Simulation summary

trigonal Ca3Be2Cu2As4 [P-3m1] was studied in HSE06 (remark: without LO-TO splitting), where its highest Γ-point phonon frequency equals 490 cm⁻¹. alpha-quartz silica [P3_221] (+1% biaxial strain in the (0001) plane) was studied in PET-OMAD-S (machine-learned potential), where its energy difference ΔE with respect to the unstrained lattice equals 0.673 meV atom⁻¹ and its average in-plane normal stress (+ tensile, − compressive) equals 0.817 GPa. hexagonal ordered Hf2Se0.5S0.5 [P-6m2] was studied in PBEsol (remark: without LO-TO splitting), where its highest Γ-point phonon frequency equals 316 cm⁻¹. TiRh2Li [P4/mmm] was studied in LDA, where its V/N equals 12.8 A^3/atom. monoclinic CdZn2HgSeTe3 [Cm] was studied in PET-OMAD-S (machine-learned potential), where its V/N equals 29.6 A^3/atom. trigonal In2Al4P5Sb [P3m1] was studied in r²SCAN, where its reciprocal of the direction-averaged inverse hole effective mass equals 0.292 m_0. Within PBEsol, TiNbCr4 [F-43m] is found to have an average DOS within approximately ±0.2 eV of the Fermi level of 0.670 states/eV per atom. Within PBEsol, half-Heusler HfIrBi [F-43m] is found to have a polycrystalline longitudinal sound velocity of 3.944 km s⁻¹, a polycrystalline shear wave velocity of 2.009 km s⁻¹ and a θD from elastic constants of 240.3 K.